Simulation summary

Q: What does MACE-MPA-0 (machine-learned potential) give for Al2Ru in Fddd?
A: The volume is 13.8 Å³ per atom.

Task: estimate the LDA result for Zr5Sb3Se in P63/mcm.
Answer: density of states within about 0.4 eV of the Fermi energy 0.604 states/eV per atom

Q: What does r²SCAN+D3(BJ) give for kermesite (antimony oxysulfide) in P-1?
A: The electron band mass is 0.43 m_0.

Task: estimate the r2SCAN result for the (110) surface of Ti4RuFe3 in P4/mmm (10.4 Å film).
Answer: electron work function 4.56 eV

Task: estimate the AM05 result for lanthanum pyrosilicate in P4_32_12 (remark: doubtful).
Answer: orientationally averaged effective hole mass (harmonic average) 2.299 m_0

Task: estimate the optB86b-vdW result for a neutral zinc vacancy (site 1 of 2) in ordered Cd0.4Hg0.2Zn0.4Te in Cm (30 atoms per supercell).
Answer: computed width of the largest electronic gap close to E_F 0.343 eV and computed ε(lowest unoccupied) − ε(highest occupied) 0.000 eV

Q: What does LDA give for AlCoCr2Y2 in C2/m?
A: The density of states within about 0.4 eV of the Fermi energy is 1.233 states/eV per atom.

Q: What does HSE06 give for a neutral aluminum vacancy (site 1 of 5) in ordered In1.5Al2.5N3P in P3m1 (64-atom supercell, elemental reference states) (remark: doubtful: it includes the strain energy of another functional's geometry)?
A: The ΔE_f is 6.22 eV.

Task: estimate the BEEF-vdW result for a neutral indium vacancy (site 5 of 6) in ordered In0.75Ga0.25P0.375As0.625 in P1 (32 atoms per supercell).
Answer: computed ε(lowest unoccupied) − ε(highest occupied) 0.000 eV

Task: estimate the PBEsol result for the (101) surface of SrZn2As2 in I4/mmm (11.5 Å film).
Answer: computed direct band gap 0.678 eV

Task: estimate the rev-vdW-DF2 result for Pd7SnTe8 in P2/m (middle dopant–dopant configuration).
Answer: density of states within about 0.4 eV of the Fermi energy 0.543 states/eV per atom

Q: What does HSEsol give for a silicon atom occupying a germanium lattice site in GeSb2Ti5 in C2/c (1-in-4 replacement)?
A: The density of states within about 0.4 eV of the Fermi energy is 0.544 states/eV per atom.

Q: What does HSE06 give for the (11-20) surface of Zr2W2C3 in R-3m (6.3 Å film)?
A: The computed band gap is 0.00 eV.

Q: What does PET-OMat-S (machine-learned potential) give for bismuth triselenide in P2_1/m?
A: The formation energy per atom is -0.38 eV per atom.
When Bi2Se3 (tetradymite type, R-3m) is measured, the formation enthalpy is -0.29 eV/atom (273 K).

Task: estimate the HSE06 result for Mg3Rh3In in R-3m.
Answer: bulk modulus B 113 GPa

Q: What does r²SCAN+D3(BJ)-ATM+SOC give for Al3CuLa in Fmm2?
A: The volume is 19.3 Å³ per atom.